DFT results

formula & symmetry & case & experiment & functional & remark & electron affinity [eV] \\
\hline
KScTi2O6 & C2/c & (001) surface, 5.9 Å film & - & r2SCAN+D3(BJ)-ATM & - & 2.07 \\
(111)-oriented CrSc$_{2}$H$_{6}$ surface & Fm-3m, no. 225 & slab thickness = 3.7 Å & - & HSE06 & - & 1.97 \\
α-zirconium nitride chloride & - & sheet, number of layers: 1 & - & HSE06+D3(BJ) & - & 4.25 \\
Zr$_{3}$SSe$_{5}$ & P31m, no. 157 & sheet, number of layers: 1 & - & r2SCAN-L & - & 5.05 \\
ordered GaTe$_{0.25}$Se$_{0.25}$S$_{0.5}$ & - & antimony dopant on a selenium site in a sheet, substitution level 1/4 & - & r²SCAN & doubtful & 5.21 \\
GeP & R3m & sheet, 2 layers & - & HSE06+D3(BJ) & doubtful & 4.29 \\
MgHgTe2 & I-42d & (110) surface, 9.1 Å film & - & HISS & - & 3.61 \\
(010)-oriented Y$_{2}$Ba$_{2}$O$_{5}$ surface & C2/m, no. 12 & slab thickness = 6.4 Å & - & HSE12 & - & 0.92 \\
(100)-oriented TiSc$_{4}$O$_{4}$Se$_{4}$ surface & C2/m, no. 12 & slab thickness = 19.7 Å & - & HSE06 & doubtful & 3.82 \\
GaF3 & - & (10-10) film, about 7 Å thick, with Cl for the outermost F & - & LDA & - & 4.78 \\
SnPdSe$_{4}$ & C2/m, no. 12 & sheet, 4-layer slab & - & r²SCAN & - & 5.12 \\
In2GaTeSe2 & Cm & sheet, 2 layers & - & HISS & doubtful & 3.77 \\
Ag2HgI4 & I-42m & (101) surface, 5.7 Å film & - & HSE06 & - & 3.60 \\
(110)-oriented perite BiPbO$_{2}$Cl surface & - & slab thickness = 20.4 Å & - & WC & - & 3.25 \\
(100)-oriented CuScOS surface & P4/nmm, no. 129 & slab thickness = 12.6 Å & - & PBEsol & - & 3.10 \\
(111)-oriented tellurium surface & Pm-3m, no. 221 & slab thickness = 10.9 Å & Te (P3121): electron affinity = 4.6 eV & HSE06 & - & 5.55 \\
(100)-oriented FeLuO$_{3}$ orthoferrite surface & - & slab thickness = 5.5 Å & - & r²SCAN & - & 4.16 \\
(11-20)-oriented Zn$_{4}$CdSe$_{4}$Te surface & R3m, no. 160 & slab thickness = 6.1 Å & - & PBEsol & - & 3.79 \\
(010)-oriented Zn$_{2}$CdMgSe$_{4}$ surface & Cm, no. 8 & slab thickness = 4.1 Å & - & LDA & - & 3.67 \\
(001)-oriented MoGe$_{2}$O$_{6}$ surface & C2/c, no. 15 & slab thickness = 5.3 Å & - & r²SCAN & - & 4.48 \\
(101)-oriented CoHf$_{4}$P surface & P4/mcc, no. 124 & slab thickness = 6.1 Å & - & PBEsol & - & 3.70 \\
PbCa$_{2}$Br$_{6}$ & - & V$_{Ca}^{0}$ defect in a sheet, 27 atoms per supercell & - & LDA & - & 6.74 \\
(010)-oriented ZnHgSe$_{2}$ surface & Cm, no. 8 & slab thickness = 6.2 Å & - & PBEsol & - & 4.30 \\
(100)-oriented Au$_{2}$ThK$_{2}$Te$_{4}$ surface & C2/m, no. 12 & slab thickness = 8.1 Å & - & HSEsol & - & 3.71 \\
β-PbO2 & P42/mnm & (100) surface, 7.5 Å film & - & HSE06 & - & 7.13 \\
(100)-oriented Zn$_{2}$BeMgO$_{4}$ surface & I-42m, no. 121 & slab thickness = 6.6 Å & - & r²SCAN & - & 5.52 \\
(010)-oriented Ga$_{3}$In$_{2}$P$_{2}$Sb$_{3}$ surface & Cm, no. 8 & slab thickness = 8.5 Å & - & HSE06 & - & 3.73 \\
(11-20)-oriented Ga$_{2}$In$_{3}$As$_{2}$Sb$_{3}$ surface & R3m, no. 160 & slab thickness = 4.4 Å & - & HISS & - & 3.55 \\
(110)-oriented PbAg$_{2}$Br$_{4}$ surface & C2/m, no. 12 & slab thickness = 12.7 Å & - & HISS & - & 3.62 \\
(010)-oriented Cd$_{6}$SSe$_{5}$ surface & Cmmm, no. 65 & slab thickness = 16.8 Å & - & HSE06 & - & 4.98 \\
Al2Se3 & Imm2 & (110) surface, 14.5 Å film & - & TASK & - & 3.22 \\
Na2ThF6 & P321 & (10-10) surface, 15.6 Å film & - & PBEsol & - & 1.31 \\